Calculated properties

UCuC₂(100) slab in P4/nmm, no. 129, 3.5 Å film; PBEsol+SOC; work function 3.21 eV
VNi2Al in Fm-3m, (110) surface, 10.1 Å film; DFT-PBEsol; density of states within about 0.2 eV of the Fermi level 0.976 states/eV per atom
TiSn₄S₉Se in Cm, no. 8, ultrathin sheet, 2 layers; r2SCAN+rVV10; cleavage energy 0.29 J/m2
ZrO2 in Pca21, Re substituting for Zr, 1 in 8; rMS-RPBEl; net spin moment of the cell 3 μB
TiPt₆Ga in P4/mmm, no. 123, neutral Vac_Pt (next to 4 Ga and 8 Pt), 32-atom cell; DFT-r2SCAN; mean outward shift of the defect site's first shell of neighbours -0.060 Å; largest shift of a host atom 0.111 Å
MgCr₅Te₃Se₅ in Cm, no. 8; DFT-r2SCAN; energy of formation -0.75 eV/atom
Sr4PbSe5 in I4/m, (100) surface, 9.8 Å film; PBEsol+D3; computed band gap 2.13 eV
Li₂NbO₃ in C2/m, no. 12; DD-r2SCANH; computed widest gap near the Fermi level 2.565 eV; computed gap between filled and empty levels 2.232 eV
Hf₄Zr₂S₃ in P1̄, no. 2; PET-MAD-S 1.6 (machine-learned potential); transverse speed of sound in a polycrystal 2.760 km/s; elastic Debye temperature 338.6 K
ZrAgGe₂ in P4/nmm, no. 129; DFT-PBEsol; volume 17.5 Å³/atom
MgNi6P4 in P-6m2; DFT-HSE06; computed band gap 0.00 eV
SrB2C2 in I4/mcm, (100) surface, 10.8 Å film; HISS; computed smallest direct gap 2.430 eV